Relaxed structures from a DFT study of a regular Si-O bond near the interface of monoclinic HfO2(001) on amorphous SiO2

They can include metastable forms and reference structures, such as a clean host or a free molecule. Learned potentials proposed many of the starting structures, and made any amorphous part.

A reaction's end (H2Hf50O178Si39), relaxed in HSE06:
269
Lattice="11.4649 0 0 0.1224 11.5557 0 0 0 26.6217" pbc="T T T"
O 10.518 1.826 0.128
O 0.549 4.076 0.074
O 2.897 8.642 0.106
O 7.963 8.834 0.128
O 3.474 11.321 0.113
O 1.2 6.733 0.231
O 6.178 4.149 0.332
O 2.803 2.295 0.535
O 9.656 5.291 0.545
O 0.609 9.304 0.533
O 7.475 0.255 0.64
Hf 5.709 11.402 0.701
O 5.474 7.019 0.774
Hf 3.565 6.78 0.964
Hf 10.018 9.011 0.994
Hf 0.805 2.229 1.243
Hf 7.778 4.484 1.271
Hf 9.143 0.786 1.428
Hf 4.746 3.191 1.412
Hf 0.149 5.583 1.605
Hf 2.425 10.095 1.572
Hf 6.84 7.989 1.697
O 1.216 0.312 1.8
O 8.331 2.682 1.837
O 3.637 4.902 1.779
O 5.875 9.729 1.91
O 10.649 7.349 2.026
O 5.489 1.446 2.383
O 10.146 10.687 2.419
O 7.763 6.164 2.483
O 0.928 3.773 2.563
O 3.303 8.353 2.584
O 8.636 8.664 2.74
O 10.842 1.742 2.759
O 6.323 4.015 2.848
O 1.694 6.266 2.843
O 3.875 10.959 2.803
O 3.563 2.851 3.247
O 10.345 5.112 3.248
O 8.163 0.554 3.304
O 1.268 9.734 3.29
O 5.906 7.577 3.509
Hf 7.166 2.287 3.709
Hf 2.64 4.615 3.715
Hf 9.514 6.965 3.73
Hf 0.357 11.553 3.674
Hf 4.855 9.345 3.765
Hf 3.99 1.05 4.05
Hf 1.788 7.928 4.15
Hf 8.685 10.296 4.119
Hf 10.878 3.349 4.177
Hf 6.335 5.686 4.196
O 1.956 0.787 4.43
O 8.875 3.035 4.529
O 4.341 5.386 4.501
O 6.674 10.025 4.479
O 11.246 7.555 4.586
O 5.881 1.314 5.055
O 1.326 3.635 5.121
O 8.236 5.928 5.137
O 10.564 10.552 5.066
O 3.662 8.248 5.177
O 11.174 1.464 5.356
O 6.626 3.776 5.407
O 2.087 6.073 5.434
O 8.974 8.381 5.392
O 4.399 10.718 5.367
O 3.616 2.043 5.92
O 1.383 8.967 5.937
O 8.3 11.296 5.943
O 10.518 4.38 5.976
O 5.976 6.59 6.069
Hf 1.614 1.735 6.303
Hf 6.302 10.957 6.314
Hf 8.502 4.052 6.366
Hf 3.949 6.354 6.395
Hf 10.873 8.617 6.361
Hf 9.924 0.415 6.731
Hf 5.337 2.749 6.737
Hf 0.793 5.062 6.808
Hf 7.72 7.345 6.811
Hf 3.126 9.652 6.763
O 6.736 9.12 7.122
O 2.156 11.441 7.059
O 8.99 2.232 7.152
O 4.386 4.53 7.161
O 11.336 6.852 7.256
O 6.227 1.045 7.677
O 1.67 3.35 7.731
O 10.897 10.274 7.663
O 8.59 5.651 7.788
O 4.02 7.954 7.785
O 4.805 10.514 7.95
O 0.123 1.284 7.967
O 7.041 3.619 8.012
O 2.469 5.911 8.058
O 9.375 8.187 8.052
O 8.846 0.076 8.536
O 2.028 9.296 8.525
O 4.299 2.427 8.556
O 11.175 4.702 8.636
O 6.686 7.03 8.698
Hf 7.93 1.866 8.92
Hf 1.108 11.108 8.893
Hf 3.343 4.202 8.992
Hf 5.687 8.801 8.958
Hf 10.251 6.506 9.086
Hf 4.721 0.592 9.303
Hf 0.178 2.888 9.392
Hf 9.397 9.826 9.377
Hf 7.119 5.201 9.455
Hf 2.509 7.549 9.472
O 2.725 0.253 9.682
O 7.411 9.531 9.747
O 9.656 2.432 9.888
O 5.114 4.887 9.88
O 0.547 7.096 9.942
O 11.275 10.129 10.219
O 6.606 0.838 10.272
O 2.039 3.175 10.323
O 8.981 5.371 10.415
O 4.445 7.732 10.408
O 7.356 3.285 10.55
O 5.158 10.223 10.531
O 0.484 0.986 10.565
O 2.853 5.596 10.654
O 9.713 7.907 10.748
O 4.336 1.617 11.084
O 2.13 8.826 11.125
O 8.989 10.944 11.155
O 11.271 3.863 11.271
Hf 2.339 1.204 11.543
O 6.734 6.112 11.534
Hf 9.236 3.618 11.604
Hf 4.728 5.917 11.645
Hf 7.081 10.451 11.621
Hf 0.134 8.241 11.729
Hf 6.148 2.193 11.812
Hf 10.775 11.525 11.85
Hf 3.872 9.459 11.916
Hf 1.572 4.586 12.049
Hf 8.429 7.023 12.403
O 7.542 8.751 12.392
O 3.04 11.133 12.359
O 5.028 3.851 12.508
O 1.481 6.863 12.592
O 11.034 9.828 12.726
O 9.653 1.642 12.815
O 7.222 0.665 12.896
O 2.56 2.884 12.862
O 4.023 7.699 13.014
O 7.632 3.063 13.058
O 9.366 4.935 13.103
O 5.473 10.502 13.103
O 0.708 0.645 13.171
O 10.502 7.06 13.194
O 3.304 5.382 13.29
O 4.798 1.595 13.614
Si 4.014 3.101 13.559
Si 2.735 6.874 13.607
Si 8.265 1.697 13.663
O 0.488 4.769 13.669
Si 10.602 5.571 13.954
Si 5.049 0.048 14.251
O 1.619 9.815 14.287
O 8.09 6.918 14.382
Si 0.841 11.273 14.485
O 3.909 3.506 15.073
O 2.322 7.4 15.082
O 10.801 11.01 15.078
O 3.937 11.054 15.091
O 8.213 1.674 15.285
O 6.151 0.247 15.402
O 10.424 5.366 15.553
Si 1.633 8.792 15.555
O 8.986 9.093 15.574
O 1.525 0.397 15.736
Si 8.247 7.649 15.79
O 11.555 8.64 15.981
Si 10.371 9.761 16.029
Si 6.904 1.382 16.25
Si 2.915 11.12 16.32
O 6.791 7.85 16.438
O 6.015 2.736 16.452
Si 4.622 3.578 16.505
O 2.477 9.591 16.696
O 4.787 5.154 16.791
O 9.05 6.876 16.997
Si 10.274 5.832 17.09
O 3.548 2.964 17.531
O 10.244 10.309 17.526
O 3.424 0.319 17.585
O 0.174 6.546 17.583
O 7.218 0.773 17.712
O 4.596 7.702 17.677
Si 6.106 8.308 17.807
Si 4.219 6.144 17.946
O 6.341 9.893 17.899
O 2.642 5.993 18.146
O 10.036 4.669 18.235
Si 3.093 1.689 18.39
O 1.52 1.71 18.715
Si 7.049 11.081 18.734
Si 1.219 6.36 18.791
Si 10.08 10.584 19.092
O 6.676 7.681 19.203
O 4.997 5.651 19.271
O 8.485 10.696 19.395
O 10.761 0.373 19.455
O 1.339 7.713 19.646
O 3.995 1.729 19.711
Si 10.73 4.373 19.702
O 0.672 5.173 19.74
Si 0.403 1.465 19.864
O 10.765 9.387 19.946
O 5.965 11.388 19.888
O 11.036 2.828 20.009
Si 6.161 6.421 20.07
O 7.397 5.438 20.339
Si 0.744 8.913 20.517
O 1.837 10.118 20.476
Si 4.835 0.786 20.705
O 9.812 4.857 20.945
O 1.199 0.996 21.216
O 5.85 1.712 21.537
O 5.481 6.816 21.495
Si 8.345 5.003 21.57
Si 2.211 11.234 21.603
O 3.814 11.547 21.57
O 5.252 4.194 22.011
O 0.569 8.472 22.069
O 7.771 3.583 22.166
Si 6.27 2.995 22.395
Si 5.054 5.698 22.584
O 8.312 6.181 22.704
H 4.439 8.937 22.963
O 1.719 10.61 23.038
O 3.56 5.812 23.121
Si 0.761 9.327 23.426
H 4.272 9.065 23.677
O 6.082 2.469 23.924
O 6.019 5.845 23.872
Si 7.418 6.603 24.005
O 10.788 9.8 23.966
O 7.156 8.166 24.272
O 10.16 0.689 24.354
O 11.256 2.973 24.441
O 1.729 4.662 24.383
O 8.298 10.414 24.518
O 3.553 1.427 24.611
Si 3.237 5.164 24.577
O 1.351 8.408 24.616
O 10.733 5.489 24.78
Si 9.828 10.757 24.821
Si 4.829 2.425 24.922
O 4.163 3.883 24.951
Si 0.352 4.346 25.087
Si 11.117 1.601 25.231
O 8.17 6.017 25.318
Si 7.3 9.409 25.315
O 1.154 1.071 25.699
O 3.464 6.211 25.726
O 5.967 10.187 25.74
Si 9.706 6.203 25.796
Si 2.789 1.092 26.003
O 10.164 7.707 26.032
Si 1.398 8.213 26.212
O 5.23 1.824 26.392
O 9.994 10.753 26.438

A reaction's end (H2Hf50O178Si39), relaxed in HSE06:
269
Lattice="11.4649 0 0 0.1224 11.5557 0 0 0 26.6217" pbc="T T T"
O 10.501 1.792 0.128
O 0.411 4.1 0.068
O 2.788 8.62 0.096
O 3.448 11.356 0.105
O 6.219 4.22 0.344
O 9.42 5.497 0.271
O 1.269 6.687 0.288
O 8.36 8.286 0.448
O 2.763 2.334 0.5
Hf 5.706 11.448 0.539
O 7.471 0.243 0.572
O 0.627 9.368 0.602
O 5.454 7.019 0.834
Hf 3.515 6.814 0.941
Hf 0.784 2.226 1.237
Hf 10.131 9.049 1.15
Hf 7.815 4.532 1.284
Hf 9.107 0.796 1.417
Hf 4.761 3.241 1.412
Hf 2.43 10.088 1.54
Hf 0.142 5.583 1.612
O 1.21 0.328 1.802
O 8.327 2.695 1.817
O 3.601 4.921 1.779
Hf 6.797 7.986 1.766
O 5.85 9.756 1.75
O 10.657 7.322 2.072
O 5.47 1.459 2.342
O 10.143 10.722 2.439
O 0.91 3.778 2.551
O 7.732 6.159 2.559
O 3.289 8.36 2.587
O 10.826 1.746 2.759
O 3.853 10.957 2.822
O 6.289 4.014 2.855
O 1.639 6.257 2.871
O 8.649 8.679 2.865
O 3.55 2.861 3.227
O 10.243 5.062 3.151
O 8.128 0.556 3.276
O 1.239 9.734 3.28
O 5.897 7.611 3.562
Hf 0.237 0.01 3.677
Hf 7.141 2.292 3.692
Hf 2.628 4.619 3.709
Hf 9.48 6.958 3.766
Hf 4.815 9.372 3.765
Hf 3.98 1.063 4.025
Hf 8.662 10.322 4.147
Hf 10.849 3.351 4.163
Hf 6.315 5.682 4.216
Hf 1.761 7.939 4.154
O 1.947 0.802 4.427
O 6.641 10.068 4.45
O 8.849 3.024 4.534
O 4.319 5.401 4.5
O 11.223 7.536 4.611
O 5.862 1.33 5.04
O 1.299 3.648 5.108
O 10.55 10.57 5.075
O 8.219 5.934 5.168
O 3.643 8.272 5.171
O 11.16 1.48 5.355
O 6.608 3.793 5.409
O 2.072 6.088 5.441
O 8.96 8.386 5.44
O 4.376 10.733 5.372
O 3.6 2.062 5.904
O 10.493 4.419 5.942
O 1.361 8.981 5.932
O 8.275 11.314 5.957
O 5.957 6.588 6.087
Hf 1.603 1.75 6.296
Hf 6.274 10.969 6.312
Hf 8.483 4.06 6.369
Hf 3.929 6.364 6.398
Hf 10.853 8.621 6.376
Hf 9.913 0.428 6.736
Hf 5.316 2.759 6.73
Hf 0.772 5.074 6.798
Hf 7.7 7.351 6.826
Hf 3.103 9.666 6.761
O 6.705 9.128 7.11
O 2.136 11.455 7.056
O 8.986 2.248 7.159
O 4.364 4.538 7.156
O 11.325 6.864 7.27
O 6.205 1.055 7.669
O 1.648 3.363 7.72
O 10.877 10.283 7.67
O 8.571 5.653 7.804
O 3.997 7.967 7.781
O 4.782 10.526 7.947
O 0.105 1.293 7.965
O 7.021 3.624 8.01
O 2.451 5.92 8.057
O 9.358 8.191 8.065
O 8.833 0.09 8.538
O 4.274 2.433 8.544
O 2.003 9.305 8.52
O 11.145 4.704 8.623
O 6.669 7.044 8.709
Hf 7.914 1.876 8.919
Hf 1.089 11.119 8.892
Hf 3.323 4.211 8.985
Hf 5.665 8.814 8.955
Hf 10.234 6.515 9.091
Hf 4.702 0.603 9.298
Hf 0.156 2.898 9.386
Hf 9.381 9.835 9.379
Hf 7.099 5.209 9.457
Hf 2.49 7.559 9.468
O 2.707 0.262 9.678
O 7.389 9.555 9.73
O 9.637 2.439 9.89
O 5.093 4.892 9.872
O 0.532 7.096 9.947
O 11.261 10.139 10.223
O 6.586 0.849 10.267
O 2.019 3.185 10.313
O 8.961 5.392 10.431
O 4.424 7.742 10.4
O 7.341 3.296 10.549
O 5.137 10.234 10.525
O 0.466 0.996 10.563
O 2.835 5.606 10.648
O 9.697 7.929 10.735
O 4.317 1.63 11.075
O 2.114 8.838 11.118
O 8.97 10.954 11.155
O 11.252 3.873 11.262
Hf 2.321 1.211 11.537
O 6.709 6.112 11.517
Hf 9.218 3.622 11.607
Hf 4.707 5.924 11.639
Hf 7.062 10.46 11.613
Hf 0.119 8.26 11.722
Hf 6.129 2.202 11.808
Hf 10.755 11.537 11.849
Hf 3.856 9.466 11.911
Hf 1.557 4.593 12.035
Hf 8.409 7.022 12.368
O 7.516 8.75 12.361
O 3.024 11.142 12.352
O 5.008 3.858 12.504
O 1.464 6.882 12.591
O 11.013 9.841 12.727
O 9.631 1.651 12.818
O 7.201 0.672 12.893
O 2.539 2.891 12.851
O 4.012 7.7 13.002
O 7.61 3.071 13.059
O 9.354 4.936 13.102
O 5.458 10.505 13.095
O 0.686 0.651 13.17
O 10.478 7.071 13.159
O 3.285 5.386 13.282
O 4.777 1.598 13.603
Si 3.993 3.104 13.55
Si 2.722 6.88 13.599
Si 8.241 1.705 13.665
O 0.476 4.778 13.652
Si 10.596 5.591 13.926
Si 5.029 0.052 14.24
O 8.035 6.906 14.335
O 1.607 9.821 14.275
Si 0.818 11.273 14.48
O 3.881 3.494 15.067
O 2.325 7.408 15.076
O 10.783 10.998 15.083
O 3.914 11.051 15.071
O 8.185 1.679 15.287
O 6.123 0.252 15.398
O 10.441 5.435 15.524
Si 1.626 8.797 15.541
O 8.979 9.049 15.538
O 1.506 0.403 15.727
Si 8.181 7.635 15.744
O 11.547 8.622 15.949
Si 10.352 9.729 16.008
Si 6.877 1.383 16.253
Si 2.898 11.127 16.305
O 6.722 7.906 16.358
O 5.989 2.74 16.458
Si 4.594 3.584 16.498
O 2.452 9.603 16.689
O 4.743 5.168 16.76
O 8.914 6.809 16.959
Si 10.198 5.84 17.059
O 3.523 2.98 17.532
O 10.203 10.249 17.512
O 3.428 0.33 17.558
O 4.529 7.718 17.607
O 7.19 0.757 17.708
O 11.47 6.642 17.651
Si 6.047 8.298 17.754
Si 4.106 6.171 17.87
O 6.297 9.875 17.924
O 2.515 6.05 17.982
O 10.023 4.59 18.114
Si 3.077 1.689 18.373
O 1.502 1.682 18.681
Si 7.024 11.067 18.737
Si 1.141 6.372 18.755
O 6.615 7.587 19.107
Si 10.056 10.541 19.075
O 4.786 5.675 19.245
O 10.75 0.329 19.417
O 8.464 10.672 19.386
Si 10.705 4.317 19.587
O 0.65 5.115 19.645
O 3.967 1.725 19.701
O 1.325 7.666 19.684
Si 0.382 1.429 19.824
O 10.748 9.354 19.936
O 5.958 11.401 19.9
O 11.002 2.786 19.953
Si 6.05 6.348 19.977
O 7.232 5.269 20.153
Si 0.724 8.889 20.524
O 1.822 10.092 20.471
Si 4.813 0.796 20.701
O 9.733 4.836 20.765
O 1.176 0.978 21.182
Si 8.264 4.99 21.367
O 5.471 6.787 21.43
O 5.812 1.748 21.526
Si 2.19 11.222 21.588
O 3.794 11.545 21.562
O 7.765 3.616 22.122
O 5.258 4.223 22.102
O 0.539 8.471 22.079
O 8.259 6.317 22.316
Si 6.277 3.007 22.4
Si 5.096 5.75 22.616
O 1.691 10.616 23.026
O 3.6 5.867 23.155
O 6.907 8.532 23.4
Si 0.738 9.333 23.433
Si 7.449 6.994 23.55
O 6.165 6.04 23.81
O 6.117 2.444 23.92
O 10.754 9.791 23.969
O 10.105 0.66 24.387
O 11.206 2.975 24.438
O 1.749 4.618 24.434
O 8.251 10.391 24.431
O 3.547 1.462 24.604
Si 3.251 5.168 24.58
O 1.362 8.435 24.614
O 10.766 5.535 24.667
Si 6.857 9.596 24.682
O 8.471 6.91 24.824
Si 9.759 10.715 24.828
Si 4.843 2.438 24.896
O 4.226 3.913 24.898
Si 0.319 4.353 25.066
Si 11.081 1.591 25.221
O 5.806 10.667 25.272
Si 9.824 6.448 25.605
O 1.129 1.077 25.666
O 3.507 6.2 25.726
H 6.721 8.58 25.724
Si 2.76 1.122 25.982
O 10.661 7.779 26.034
H 8.188 8.081 26.14
Si 1.205 8.177 26.212
O 5.231 1.896 26.389
O 9.892 10.67 26.444
